Calculated properties

Compound	Symmetry	System	Functional	Remark	Result
Ir₂PdGa₃	P4/mmm, tetragonal	193Ir nuclear gamma resonance (NGR) spectrum	r²SCAN	-	nuclear quadrupole splitting of Ir 2.00 mm/s; Ir-site Vzz 12.9 ×10²¹ V/m²; EFG asymmetry parameter η at the Ir site 0.00
Mn₂PdS₄	C2/m, monoclinic	-	r²SCAN+SOC	-	magnetocrystalline anisotropy energy per unit volume 0.098 MJ/m³; magneto-crystalline anisotropy energy E_MCA 0.037 meV per magnetic atom
Sr₅Ge₂As	I4/mcm, tetragonal	-	r²SCAN	-	Ge 4s electron count per atom (filled states) 1.7; germanium 4s band centre (filled states only, valence band top at zero) -7.73 eV; Ge 4p electron count per atom (filled states) 4.0; germanium 4p band centre (filled states only, valence band top at zero) -1.46 eV; As 4s electron count per atom (filled states) 1.8; arsenic 4s band centre (filled states only, valence band top at zero) -10.14 eV
BaCuIrO₅	C2/c, monoclinic	-	r²SCAN+U	-	Ir-site Vzz 11.6 ×10²¹ V/m²; EFG asymmetry parameter η at the Ir site 0.47; magnitude of CQ(Ir) 229 MHz; highest zero-field quadrupole resonance frequency of the Ir nuclei 118 MHz
CaAl₂O(BO₃)₂	R3̄c, rhombohedral	v_O center, 6a site, fractional coordinates 0, 0, 0.25, growth limit where the defect forms most readily	r²SCAN with HSE06 band edges	further charges may be stable	energy of formation for net charge +2 with the electron chemical potential at the VBM -4.27 eV
TiVFe	Cmcm, orthorhombic	-	r²SCAN+SOC	-	m_orb(Fe) for M ∥ a 0.028 Bohr magnetons; m_orb(Ti) for M ∥ b -0.009 Bohr magnetons; m_orb(Fe) for M ∥ b 0.028 Bohr magnetons
Pt₂VS₆	P1̄, triclinic	-	r²SCAN+rVV10 shifted to the HSE06 gap	-	direct optical absorption onset E_onset at 10 μm⁻¹ 1.38 eV
Ca4TiN4	P-1	interstitial Ca, in the growth that favours it most	r²SCAN with HSE06 band edges	-	energy of formation for net charge +2 with the electron chemical potential at the VBM -0.75 eV
thiospinel FeCr₂S₄	-	-	r²SCAN	-	average Bader charge of Fe 1.11 e; average Bader charge of Cr 1.41 e; average Bader charge of S -0.98 e
Sc2AuN	Cmcm	-	r²SCAN	-	Au-site Vzz 20.7 ×10²¹ V/m²; EFG asymmetry parameter η at the Au site 0.29; magnitude of CQ(Au) 274 MHz; highest zero-field quadrupole resonance frequency of the Au nuclei 139 MHz
MgHgO₂	R3̄m, rhombohedral	Fe_Mg center	r²SCAN with HSE06 band edges	-	ε(+/2+) − Ev 0.60 eV; Ec − ε(0/+) 0.45 eV
K₃OI	Pm3̄m, cubic	Oᵢ center	r²SCAN+rVV10 with HSE06 band edges	further charges may be stable	zero-phonon line energy E_ZPL for capture of a hole by the defect with charge -2 2.07 eV
C₂₀H₁₆MnN₆O₁₀	P1̄, triclinic	-	r²SCAN+SOC	-	magnetocrystalline anisotropy energy per unit volume 0.0018 MJ/m³; magneto-crystalline anisotropy energy E_MCA 0.0055 meV per magnetic atom
MnPd₄Au₄	I4/mmm, tetragonal	-	r²SCAN	-	Au-site Vzz 6.30 ×10²¹ V/m²; EFG asymmetry parameter η at the Au site 0.10; magnitude of CQ(Au) 83.3 MHz; highest zero-field quadrupole resonance frequency of the Au nuclei 41.7 MHz
Zr₂Fe₅B₄	Fmmm, orthorhombic	-	r²SCAN+SOC	-	m_orb(Zr) for M ∥ b -0.016 Bohr magnetons
BaMgAu₂Al	I4̄m2, tetragonal	-	r²SCAN	-	Au-site Vzz 18.0 ×10²¹ V/m²; EFG asymmetry parameter η at the Au site 0.31; magnitude of CQ(Au) 238 MHz; highest zero-field quadrupole resonance frequency of the Au nuclei 121 MHz
Ca₆PtSb₂	P6̄2m, hexagonal	-	r²SCAN+rVV10	-	Pt-site Vzz 19.5 ×10²¹ V/m²; EFG asymmetry parameter η at the Pt site 0.00
alpha-quartz SiO₂	P3₂21, trigonal	Bi_Si center, growth conditions giving the lowest defect formation energy	r²SCAN with HSE06 band edges	-	energy of formation for net charge +1 with the electron chemical potential at the VBM 1.15 eV
schafarzikite-type ZnSb₂O₄	-	neutral v_Zn center, zinc-rich environment	r²SCAN	ends as Sb on Zn's site beside a vacancy of Sb	change in net magnetisation 0.0 Bohr magnetons
Sc4IrZnGa2	R-3m	-	r²SCAN	-	Ir-site Vzz 7.95 ×10²¹ V/m²; EFG asymmetry parameter η at the Ir site 0.00; magnitude of CQ(Ir) 157 MHz; highest zero-field quadrupole resonance frequency of the Ir nuclei 78.4 MHz
Y₂Ni₄PtGe₃	P4̄m2, tetragonal	-	r²SCAN	-	Pt-site Vzz -1.52 ×10²¹ V/m²; EFG asymmetry parameter η at the Pt site 0.00
YMnIn₅	P4/mmm, tetragonal	-	r²SCAN+SOC	-	orbital magnetic moment of manganese with spins along c -0.003 Bohr magnetons; m_orb(Y) for M ∥ a -0.011 Bohr magnetons; m_orb(Mn) for M ∥ a 0.011 Bohr magnetons
BaAl(BO₃)F₂	P6̄2c, hexagonal	vanadium dopant on an Al site	r²SCAN with HSE06 band edges	-	zero-phonon energy for electron capture at a centre of charge +1 4.79 eV; structural relaxation energy after a defect of charge +1 captures an electron 1.33 eV; average phonon energy for electron capture in charge state +1 97 meV; lower-bound Huang-Rhys factor for capture of an electron by the defect with charge +1 13.7; classical barrier for nonradiative electron capture in the +1 charge state 2.26 eV; emission peak energy for radiative electron capture in charge state +1 3.46 eV
double perovskite La₂NiRuO₆	-	-	r²SCAN+U	-	r.m.s. amplitude of vibration of lanthanum parallel to the a axis at 298 K 0.077 Å; rms displacement of La along the b axis at 298 K 0.080 Å; root mean square atomic displacement (La, ∥ c, 298 K) 0.075 Å; r.m.s. amplitude of vibration of nickel parallel to the a axis at 298 K 0.067 Å; rms displacement of Ni along the b axis at 298 K 0.069 Å; root mean square atomic displacement (Ni, ∥ c, 298 K) 0.067 Å